## loss of one H atom from adsorbed Si2H6 to the Ru(10-15) surface, leaving SiH3SiH2* and H*, at a silicon precoverage of 5.9 atoms per nm², in-plane cell area 1.35 nm²
r2SCAN+rVV10//rev-vdW-DF2 results
remark: the same calculation in rev-vdW-DF2 missed its lab check on clean surfaces' barriers; an adsorbate has partly split
reverse activation barrier from the separately adsorbed products: 1.24 eV